First-principles data

| crystal | symmetry | case | theory | remark | ⁶⁷Zn electric quadrupole coupling e²qQ/h [MHz] | spin density integrated over the atom's Voronoi cell [electrons] |
|---|---|---|---|---|---|---|
| zinc monoxide | - | vacancy-S pair (V(Zn)–S(O)), charge -1, spin 1/2, about Cs symmetry, nucleus: Zn with 3 O at 1.95 to 1.96 Å and 1 S at 2.30 Å, 2.3 Å from the atom with the most spin, mean of 2 alike | PBEsol on HSE06 geometries | this charge is never the stable one | 11.0 | 0.023 |
| gallium mononitride | - | Zn-Zn pair (Zn(Ga)–Zn(Ga)), charge 0, spin 1, about Cs symmetry, nucleus: Zn with 4 N at 1.99 to 2.06 Å, part of the defect, 2.06 Å from the atom with the most spin, mean of 2 alike | PBEsol on HSE06 geometries | probably depends on the cell's size | 17.0 | 0.055 |
| α-aluminum(III) oxide | R-3c | Zn-N pair (Zn(Al)–N(O)), charge 0, spin 1, about C1 symmetry, nucleus: Zn with 5 O at 1.91 to 2.22 Å and 1 N at 2.28 Å, part of the defect, 2.28 Å from the atom with the most spin | PBEsol on HSE06 geometries | - | 22.7 | 0.065 |